Calculated properties

At the r²SCAN level, rhombohedral ordered RhAl<sub>0.5</sub>In<sub>0.5</sub> [R-3m, No. 166] (4:4 superlattice) shows a volume per atom of 14.9 Å³ per atom.
According to r²SCAN, tetragonal Lu<sub>6</sub>Al<sub>2</sub>CO [P4/mmm, No. 123] (1:1 superlattice) has a density of 9.306 g/cc, a mean distance to the closest neighbouring atom of 2.509 angstrom, an a-axis lattice constant of 4.659 angstrom, a lattice parameter c of 9.305 angstrom, a mean interatomic distance between oxygen and its 6 nearest neighbouring atoms of 2.332 angstrom and a mean interatomic distance between carbon and its 6 nearest neighbouring atoms of 2.325 angstrom.
At the PBEsol level, tetragonal Ca<sub>2</sub>Cu<sub>2</sub>BiSb [P-4m2, No. 115] (2:2 superlattice) shows a volume per atom of 22.9 Å³ per atom.
According to r²SCAN+D3(BJ), tetragonal Ti<sub>4</sub>Ag [I4/mmm, No. 139] has a calculated E<sub>gap</sub> of 0.00 eV.
At the r²SCAN level, Hf2MnNi2 [Immm] shows a volume per atom of 15.7 Å³ per atom.
At the PBEsol level, orthorhombic MnFe<sub>2</sub> [Fmmm, No. 69] shows an a-axis lattice constant of 2.760 angstrom, a b of 3.914 angstrom, a lattice parameter c of 11.90 angstrom, a density of 8.610 g/cc, a mean distance to the closest neighbouring atom of 2.394 angstrom and a mean interatomic distance between iron and its 8 nearest neighbouring atoms of 2.407 angstrom.
According to PBEsol, monoclinic CoIrPt<sub>2</sub>Cu<sub>2</sub> [Cm, No. 8] (2:2 superlattice) has a volume per atom of 13.1 Å³ per atom.
At the r²SCAN level, orthorhombic Th<sub>2</sub>CuAgAsPO<sub>2</sub> [Pmm2, No. 25] (1:1 superlattice) shows a reflectance R at λ = 589 nm of 43.36 %, a refractive index at 589 nm of 4.580, an Im(ñ) at 589 nm of 1.099, a refractive index at 193 nm of 2.099 and an Im(ñ) at 193 nm of 1.629.
At the PBEsol level, hexagonal EuZnGe [P6<sub>3</sub>/mmc, No. 194] shows a DOS near E<sub>F</sub> (about ±0.4 eV) of 2.338 states/eV per atom, a spin polarization near the Fermi level of 91.97 % and a max. atomic spin moment m<sub>s</sub> of 6.527 μ_B.
According to PBEsol, cubic TiRhNi<sub>4</sub> [F-43m, No. 216] has a calculated E<sub>gap</sub> of 0.00 eV.
According to MGGAC, tetragonal ZrSnSi<sub>2</sub>O<sub>8</sub> [I-4, No. 82] (1:1 superlattice) has a m<sub>e</sub>* of 0.55 m_e.
According to r²SCAN, orthorhombic CoRhPt<sub>4</sub> [Cmmm, No. 65] (1:1 superlattice) has a volume per atom of 14.5 Å³ per atom.
According to PBEsol, monoclinic LaBr<sub>2</sub>I [P2<sub>1</sub>/m, No. 11] has a m<sub>h</sub>* (harmonic average over directions) of 0.778 m_e, a G<sub>H</sub> of 15.30 GPa, a Young's modulus E in the Hill approximation of 39.03 GPa, a Poisson's ratio ν<sub>H</sub> in the Hill approximation of 0.276, a speed of sound (longitudinal, polycrystalline) of 3.014 km/s and a polycrystalline transverse sound velocity of 1.677 km/s.
At the r²SCAN level, orthorhombic Sr<sub>2</sub>La<sub>2</sub>LiCuS<sub>2</sub>Te<sub>4</sub> [Amm2, No. 38] (1:1 superlattice) shows a volume per atom of 29.1 Å³ per atom.
At the r²SCAN level, rhombohedral Ta<sub>3</sub>Ti<sub>3</sub>Ge<sub>2</sub> [R32, No. 155] (1:1 superlattice) shows a volume per atom of 16.5 Å³ per atom.
According to LDA, tetragonal WMoRuRh [P4mm, No. 99] (1:1 superlattice) has a DOS near E<sub>F</sub> (about ±0.4 eV) of 0.776 states/eV per atom.